Calculated properties

NiAs-type CoSb (P63/mmc)
functional: DFT (LDA)
electronic DOS in a window of about ±0.4 eV centered on the Fermi energy: 0.739 states/eV per atom

La2H4BrCl (P2/m)
functional: rev-vdW-DF2
cell volume per atom: 18 Å³ per atom

NbGeAs (100) (P4/nmm), 5.3 Å thick layer
functional: r2SCAN+D3(BJ)
electronic DOS in a window of about ±0.2 eV centered on the Fermi energy: 0.833 states/eV per atom

Ca2Cu7Al3 (P2/m), neutral Ca vacancy, 24-atom cell
functional: hybrid DFT (HSE06)
electronic DOS in a window of about ±0.4 eV centered on the Fermi energy: 0.347 states/eV per atom

ordered Ga0.25Al0.75Sb (Cc), substitutional Ti impurity at the Al site (TiAl) (site 1 of 3), substitution level 1/12
functional: hybrid DFT (HSE06)
total spin moment m_s of the cell: 1 μ_B
largest on-site spin moment: 0.982 μ_B

Zr3O2, (10-11) surface slab, with a thickness of about 12 Å
functional: hybrid DFT (HSE06)
theoretical E_gap: 0.0 eV

Ga2InAg3Se6 (C2/m)
functional: SG4
cell volume per atom: 20 Å³ per atom

Ga2PdSc3 (P4/mmm)
functional: DFT (r2SCAN)
a: 3.339 Å
c-axis length: 9.902 Å
crystallographic density D_x: 5.726 g/cm3
mean distance to the closest neighbouring atom: 2.874 Å
average distance d_avg from Ga to the 14 nearest atoms: 3.081 Å

Cr5W4 (110) (I4/mmm), 12.6 Å thick layer
functional: r2SCAN+rVV10
electronic DOS in a window of about ±0.2 eV centered on the Fermi energy: 0.708 states/eV per atom

TiW4 (I4/m), (110) surface, 14.9 Å film
functional: hybrid DFT (HSE06)
electron work function: 4.0 eV

half-Heusler PdZrGe
functional: LAK
remark: doubtful: it includes the strain energy of another functional's geometry
ΔE_f: -0.7 eV atom⁻¹

TlSe-type In0.5Ga0.5Te (I4/mcm), substitutional Sn impurity at the Te site (SnTe), substitution level 1/16
functional: HSEsol
theoretical energy gap between occupied and unoccupied states: 0.166 eV

RhZr2Mg (110) (P4mm), 9.1 Å thick layer
functional: DFT (r2SCAN)
theoretical E_gap: 0.0 eV

ZnNaKO2 (001) (C2/c), 4.4 Å thick layer
functional: DFT (LDA)
theoretical minimum direct band gap: 1.790 eV

Al2La3Mg (11-20) (P-3m1), 8.0 Å thick layer
functional: DFT (r2SCAN)
E_surf: 0.9 J m-2

MoZrSi (Pnma)
functional: hybrid DFT (HSE06)
electronic DOS in a window of about ±0.4 eV centered on the Fermi energy: 0.350 states/eV per atom

NiRuY2 (110) (Fm-3m), 9.5 Å thick layer
functional: DFT (r2SCAN)
remark: doubtful
electronic DOS in a window of about ±0.2 eV centered on the Fermi energy: 0.768 states/eV per atom

Ga4Pd4La3 (Immm)
functional: optB88-vdW
remark: doubtful: it includes the strain energy of another functional's geometry
ΔE_f: -0.8 eV atom⁻¹

AuBa2Sb (110) (Fm-3m), 8.6 Å thick layer
functional: PBEsol+D3
VBM depth below vacuum: 3.2 eV

Cr2Ti2C3N (11-20) (R-3m), 5.9 Å thick layer
functional: DFT-PBEsol
electron work function: 4.1 eV

Ga6In2CdZn3Sr3 (C2)
functional: SOGGA11
remark: doubtful: it includes the strain energy of another functional's geometry
mixing energy relative to SrZnInGa2 and SrZnCdGa2 in the Imm2 structure: 0.922 meV per atom

Pt5NiCu6 (Immm), (001) surface, 17.1 Å film
functional: hybrid DFT (HSE06)
theoretical E_gap: 0.0 eV

Au2ScYGe2 (11-20) (P3m1), 8.7 Å thick layer
functional: PET-MAD-S 1.6 (machine-learned potential)
E_surf: 1.3 J m-2

InSbSe (Pm)
functional: PET-OMAD-S+D3(BJ) (machine-learned potential)
remark: without LO-TO splitting
ω_max(Γ): 212 cm⁻¹

MoRhP (Pnma), (010) surface, 7.8 Å film
functional: HISS
remark: doubtful: it includes the strain energy of another functional's geometry
E_surf: 2.9 J m-2

AlPdBaSi2 (100) (I-4m2), 6.4 Å thick layer
functional: DFT (r2SCAN)
electron work function: 3.6 eV

Au3V (110) (P4/nmm), 4.4 Å thick layer
functional: DFT-PBEsol
mean distance to the closest neighbouring atom: 2.576 Å
slab thickness between the outermost nuclei: 2.445 Å
shortest interatomic distance: 2.151 Å

Mo3Ta2Ti (P4/mmm)
functional: DFT (r2SCAN)
cell volume per atom: 16 Å³ per atom

Ag2CO3 (P21/m), substitutional Ni impurity at the C site (NiC), substitution level 1/6
functional: PBEsol+DMFT
largest screened d-shell local moment in the paramagnetic phase: 2.653 μ_B
max. instantaneous d moment: 2.710 μ_B

TaHfSi2C4 (11-20) (P3m1), 8.1 Å thick layer
functional: DFT (r2SCAN)
electronic DOS in a window of about ±0.2 eV centered on the Fermi energy: 0.131 states/eV per atom

GaAu2BaGe (I-4m2)
functional: DFT-PBEsol
electronic DOS in a window of about ±0.4 eV centered on the Fermi energy: 0.474 states/eV per atom
Voigt–Reuss–Hill shear modulus: 26.17 GPa
Young's modulus E in the Hill approximation: 70.30 GPa
C11: 122.4 GPa
C12: 42.48 GPa
C13: 61.76 GPa

SnAg4Se5 (001) (I4/m), 5.5 Å thick layer
functional: HISS
electron work function: 6.2 eV